Hg11Ga4P4Cl16 (C2/m), +2% uniaxial strain along [001], other dimensions held
functional: LDA
mean nearest-neighbour (NN) spacing: 2.270 Å
shortest bond length from Ga to its first coordination sphere: 2.132 Å
longest Ga bond length in the first coordination shell: 2.188 Å

Zn$_3$InScO$_6$ (R3m, no. 160), uniaxial strain ∥ [11$\bar{2}$0]: +3%, transverse dimensions constant
functional: r2SCAN
mean nearest-neighbour (NN) spacing: 2.007 Å
shortest bond length from Zn to its first coordination sphere: 1.948 Å
longest Zn bond length in the first coordination shell: 2.076 Å

Ga$_2$ScAlO$_6$ (P1, no. 1), (100) plane strained biaxially by +1.5%, remaining dimensions unchanged
functional: PBEsol
mean nearest-neighbour (NN) spacing: 1.870 Å
shortest bond length from Al to its first coordination sphere: 1.774 Å
longest Al bond length in the first coordination shell: 2.124 Å

CsCl-type AuLi (Pm$\bar{3}$m, no. 221), at the lattice parameters of AuZn
functional: PBEsol
mean nearest-neighbour (NN) spacing: 2.714 Å
Li-site bond length averaged over the 8 nearest neighbours: 2.714 Å

TaWO5 (Amm2), on the lattice of RuWO5
functional: PBEsol
mean nearest-neighbour (NN) spacing: 1.897 Å
Ta-site bond length averaged over the 6 nearest neighbours: 1.979 Å

ordered Si$_{0.5}$Ge$_{0.5}$ (Pmma, no. 51), (100) plane strained biaxially by +2.4%, remaining dimensions unchanged
functional: PBE
mean nearest-neighbour (NN) spacing: 2.448 Å
shortest bond length from Ge to its first coordination sphere: 2.481 Å
longest Ge bond length in the first coordination shell: 2.500 Å

In$_3$Ga$_2$AlSb$_6$ (Cm, no. 8), (001) plane strained biaxially by +1.5%, remaining dimensions unchanged
functional: PBEsol
mean nearest-neighbour (NN) spacing: 2.731 Å
shortest bond length from Al to its first coordination sphere: 2.684 Å
longest Al bond length in the first coordination shell: 2.738 Å

LiGa (Fd$\bar{3}$m, no. 227), at the lattice parameters of LiAl
functional: PBEsol
mean nearest-neighbour (NN) spacing: 2.733 Å
Ga-site bond length averaged over the 8 nearest neighbours: 2.733 Å